[optB88-vdW//rev-vdW-DF2] CH3C(O)O on Ir(211) (remark: the same calculation in rev-vdW-DF2 missed its lab check): reaction energy to form it from the gases CH4, H2O and H2 = 0.59 eV
[r2SCAN+rVV10] free-standing rs-AlN(110) (bulk space group Fm-3m, thickness of 12 cation layers), uncovered surfaces (remark: not checked against measurements): interlayer spacing between cation layers 1 and 2 (numbered from the surface, averaged over both faces) = 1.202 Å, interlayer spacing between cation layers 2 and 3 (numbered from the surface, averaged over both faces) = 1.553 Å, interlayer spacing between cation layers 3 and 4 (numbered from the surface, averaged over both faces) = 1.374 Å, interlayer spacing between cation layers 4 and 5 (numbered from the surface, averaged over both faces) = 1.450 Å, interlayer spacing between cation layers 5 and 6 (numbered from the surface, averaged over both faces) = 1.412 Å, interlayer spacing between cation layers 6 and 7 (numbered from the surface, averaged over both faces) = 1.434 Å
[scalar-relativistic Hartree-Fock] free pair of neutral chromium and rubidium atoms, pair energy minus the sum of the isolated-atom energies, lowest state found (remark: not checked against measurements): two-body interaction energy at 2 Å separation = 4.371 eV, two-body interaction energy at 2.2 Å separation = 2.635 eV, two-body interaction energy at 2.4 Å separation = 1.661 eV, two-body interaction energy at 2.6 Å separation = 1.057 eV, two-body interaction energy at 2.8 Å separation = 0.657 eV
[scalar-relativistic r2SCAN] an isolated pair of neutral Ru and In atoms, lowest electronic state found, relative to the separate atoms (remark: not checked against measurements): two-body interaction energy at 0.8 Å separation = 593.1 eV, two-body interaction energy at 0.9 Å separation = 364.2 eV, two-body interaction energy at 1 Å separation = 233.3 eV, two-body interaction energy at 1.1 Å separation = 152.3 eV, two-body interaction energy at 1.2 Å separation = 99.83 eV, two-body interaction energy at 1.3 Å separation = 65.34 eV
[rev-vdW-DF2] AlHF2(ads) on RhAl(110) with Al/Rh termination (remark: this method missed its lab check): E_ads (negative if bound) = -2.62 eV, formation energy E_f with respect to solid aluminum and gaseous HF and H2 = -4.83 eV
[r2SCAN-D4//ωB97X-D3(BJ)] gas-phase DEA pathway of Co(CO)(NO)(N2) with Co(CO)(NO)⁻ as the ionic fragment and N2 as the neutral fragment (remark: not checked against measurements): 0 K thermochemical threshold energy = -0.57 eV
[transition-state theory on r2SCAN+rVV10] clean W(110) surface, reaction MoO2Cl2 → MoCl* + O* + O* + Cl* (in which further bonds part too), cell footprint 1.13 nm², gas pressure set to 10 Pa (remark: this method missed its lab check on sticking probabilities; a higher saddle may lie on the way; a lower path may exist; other bonds change too; the adsorbed molecule has a nearly broken bond; with estimated vibrations): log10 of the site-normalized net reaction rate in s⁻¹ at 150 °C, with competing channels neglected = 4.3, log10 of the site-normalized net reaction rate in s⁻¹ at 250 °C, with competing channels neglected = 4.2, log10 of the site-normalized net reaction rate in s⁻¹ at 350 °C, with competing channels neglected = 4.2, log10 of the site-normalized net reaction rate in s⁻¹ at 450 °C, with competing channels neglected = 4.1
[HSE06 ΔSCF on r2SCAN+rVV10 geometries] gaseous (diethylamino)trimethylsilane (SiMe3(NEt2)), C atom (bonded to 3 H and Si; one of 3 alike), isolated molecule: binding energy E_b of the carbon 1s level with respect to the vacuum level on a scale anchored to one measured peak = 289.57 eV, E_B(C 1s) − E_B(C 1s of C bonded to 4 H in gas-phase CH4) = -1.27 eV
[r2SCAN-D4/SMD//B3LYP-D4 with no outer waters] 1:1 reaction of aqueous [WOF6]²⁻ with dissolved HF yielding [WF7(OH)]²⁻ (remark: not checked against measurements, and ωB97M-V/SMD's mean absolute error on binding constants is 8.1 log units): decimal logarithm of the equilibrium constant K at 25 °C = -13.0
[HSE06 on r2SCAN geometries] amorphous oxide with a metal composition of In:Ga:Zn = 2:2:1, O atom (bonded to 1 In, 1 Ga and 1 Zn at 1.89 to 2.05 Å), melt-quench model no. 5, without defects (remark: such values missed their lab check; a learned potential made the glass): C_Q (e²qQ/h) of ¹⁷O = 4.94 MHz
[DD-PBE0 on HSE06 geometries] monoclinic Ga2O3, N interstitial defect, charge +2, spin 1/2, about C1 symmetry, nucleus: Ga with 6 O at 1.91 to 2.17 Å, 3.28 Å from the atom with the most spin (remark: the isotropic part lacks core polarization): isotropic hf interaction constant a of ⁶⁹Ga = 28.7 MHz, anisotropic part (A∥ − a_iso)/2 of the ⁶⁹Ga hyperfine interaction = 3.36 MHz
[r2SCAN ΔSCF] amorphous oxide with a metal composition of In:Ga:Zn = 3:1:1, In atom (with a share of the trapped electrons; neighbours O at 2.04, 2.06, 2.17 and 2.36 Å; nearest metal Ga at 2.66 Å; 1.77 Å from the defect) at an O vacancy (charge 0; the missing O was bonded to 3 In and 1 Ga; nearest metals Ga at 1.6 Å, In at 1.8 Å, In at 2.4 Å, In at 2.7 Å and In at 3.4 Å) (remark: not checked against measurements; a learned potential made the glass): core-electron binding energy shift ΔCEBE of In 3d from the In mean in the defect-free film = -0.16 eV
[ωB97M-V//r2SCAN+rVV10] a-Si3N4 with 4.3 NH2/nm² and 4.3 NH/nm², inhibitor layer of methanesulfonic acid (bound by MeSO3H + NH2* → CH3SO3* + NH3), 1.16 nm² of surface per supercell (remark: r2SCAN+rVV10 missed its lab check on layers' densities and losses; one patch of a glass that a learned potential made; the slab has a lower form): incremental reaction energy per molecule from 0 to 0.9 molecules per nm² = -1.20 eV, incremental reaction energy per molecule from 0.9 to 1.7 molecules per nm² = -1.05 eV, incremental reaction energy per molecule from 1.7 to 2.6 molecules per nm² = -0.91 eV, incremental reaction energy per molecule from 2.6 to 3.4 molecules per nm² = -0.93 eV, incremental reaction energy per molecule from 3.4 to 4.3 molecules per nm² = -0.16 eV
[DFT-HSE06] a-HfO2 on a-In2O3, In atom (bonded to 4 O at 2.06 to 2.16 Å; 0.9 Å into the amorphous HfO2 from the interface) in a stack (remark: one small model of the interface): IAO partial charge on In in the ground state = 1.22 e
[r2SCAN+rVV10] clean α-Al2O3(0001) surface, surface Al atom (bonded to 3 O, and to F of the adsorbate; 0.3 Å above the adsorbate-free surface's top heavy atom) beside intact adsorbed MoF6, coverage = 0.73/nm2 (remark: partly dissociated, with a bond stretched by over 18%; at best metastable, as a reacted form is lower; a bond of the surface opens): d(Al–O) = 1.73 Å, aluminum–fluorine bond distance to the adsorbate = 1.77 Å
[harmonic transition-state theory on r2SCAN+rVV10//rev-vdW-DF2] reaction MoH2Cp2* → MoH2(cyclo[CCHCHCHCH])(Cp)* + H* on Mo(110) precovered with 1.1 (Cp) per nm², slab area 1.75 × 10⁻¹⁴ cm² per cell (remark: the same calculation in rev-vdW-DF2 missed its lab check on clean surfaces' barriers; it may split as it lands; may be too fast, as any rise to the separated fragments isn't counted): log10 of the rate constant of the forward reaction in s⁻¹ at 200 °C = 4.3, log10 of the rate constant of the forward reaction in s⁻¹ at 300 °C = 5.9, log10 of the rate constant of the forward reaction in s⁻¹ at 400 °C = 7.0